crystal & symmetry & system & theory & remark & energy of formation [eV] \\
\hline
Sn3Se4 & R-3m & neutral Se vacancy (6-fold site), 28-atom cell, Se-rich & vdW-DF-C09 & doubtful: it includes the strain energy of another functional's geometry & 1.29 \\